First-principles data

1. (001) tetragonal ScNi$_4$As$_2$ surface (P4$_2$/mnm), 5.6 Å film: HSE06 (remark: doubtful: it includes the strain energy of another functional's geometry) surface energy 1.71 J m⁻²
2. (110) tetragonal ThNiSi surface (I4$_1$md), 5.7 Å film: SevenNet-l3i5 (machine-learned potential) surface energy 1.37 J m⁻²
3. (110) cubic MoCr surface (Pm$\bar{3}$m), 10.5 Å film: HSE12s (remark: doubtful: it includes the strain energy of another functional's geometry) surface energy 3.62 J m⁻²
4. (110) tetragonal In$_3$Ga$_2$Te$_5$ surface (I4/mmm), 12.1 Å film: HSE12 (remark: doubtful: it includes the strain energy of another functional's geometry) surface energy 0.17 J m⁻²
5. (010) orthorhombic zirconium monogermanide surface (Cmcm), 20.1 Å film: r²SCAN+SOC (remark: doubtful: it includes the strain energy of another functional's geometry) surface energy 1.48 J m⁻²
6. RbCrSe2 (P-3m1), (11-20) surface, 3.8 Å film: mBEEF (remark: doubtful: it includes the strain energy of another functional's geometry) surface energy 0.31 J m⁻²
7. (001) monoclinic TiNb$_{10}$ surface (C2/m), 6.2 Å film: r²SCAN surface energy 2.54 J m⁻²
8. Fe8Pt (I4/mmm), (100) surface, 12.8 Å film: PET-OMat-S (machine-learned potential) surface energy 2.44 J m⁻²
9. (11$\bar{2}$0) trigonal TiRhZn surface (P$\bar{3}$m1), 8.7 Å film: PET-MAD-S 1.6 (machine-learned potential) surface energy 1.75 J m⁻²
10. (110) tetragonal Mg$_3$IrAu$_2$ surface (P4/mmm), 8.8 Å film: optB86b-vdW (remark: doubtful: it includes the strain energy of another functional's geometry) surface energy 1.41 J m⁻²
11. RhGaSb (F-43m), (110) surface, 4.3 Å film: PET-OMat-S (machine-learned potential) surface energy 0.72 J m⁻²
12. (100) orthorhombic ZrMoO$_4$ surface (Cmmm), 6.7 Å film: r²SCAN surface energy 0.98 J m⁻²